Crystal  System  Theory  Remark  Result
Al(N(CH3)2)(Me-amd) adsorbed on Al-terminated θ-CuAl2(001)  Me-amd: N,N'-dimethylacetamidinate  RPBE//rev-vdW-DF2  the same calculation in rev-vdW-DF2 missed its lab check  formation energy taking Al(s), CH₄(g), NH₃(g) and H₂(g) as the reference states 6.71 eV
surface-bound Mo(PF₃)₂ on silicon-terminated Mo₃Si(110)  -  RPBE//rev-vdW-DF2  the same calculation in rev-vdW-DF2 missed its lab check  formation energy taking Mo(s), HF(g), PH₃(g) and H₂(g) as the reference states -2.72 eV